| Formula | Symmetry | Case | Functional | Result |
|---|---|---|---|---|
| Zn3Pt | I4/mmm | - | BLYP | computed energy gap 0.00 eV |
| CoFeMoGe | F-43m | - | DFT-PBEsol | V/N 12.3 Å³ per atom |
| SnCs2BrI3 | I4mm | - | DFT-PBEsol | reciprocal of the direction-averaged inverse hole effective mass 0.117 m0 |
| HfZr2Mn3 | P-3m1 | spins ferromagnetic | DFT-r2SCAN | V/N 18.4 Å³ per atom |
| NbCo4Pt | F-43m | -1.5% biaxial strain in the (001) plane | GAM | computed energy gap 0.00 eV |
| Ni7Fe3 | C2/m | - | DFT-HSE06 | DOS within ~0.2 eV of EF 0.190 states/eV per atom; spin polarisation in the vicinity of the Fermi level 6.79 %; largest local spin magnetic moment μ_spin 3.483 Bohr magnetons |
| NaMgRbTe2 | I-4m2 | - | DFT-r2SCAN | electron effective mass 0.23 m0 |
| ilmenite nickel(II) titanate | - | at a pressure of 4 GPa | WC | computed energy gap 0.85 eV |
| PdGe2 | Cmce | - | DFT-HSE06 | V/N 17.3 Å³ per atom |
| mercury(II) oxide | P3_221 | (10-10) biaxial strain, ε∥ = +1.5%, ε⊥ = 0 | r2SCAN-L | electron effective mass 1.67 m0 |
| Co2PtSc | P4/mmm | spin-parallel state | DFT-HSE06 | largest local spin magnetic moment μ_spin 1.759 Bohr magnetons |
| FeGaCu2O4 | P-6m2 | strained +1.5% in shear between [1-100] and [0001] | PBEsol+DMFT | largest local d moment surviving at long times in the paramagnet 4.732 Bohr magnetons; largest equal-time local magnetic moment of any d shell 4.757 Bohr magnetons |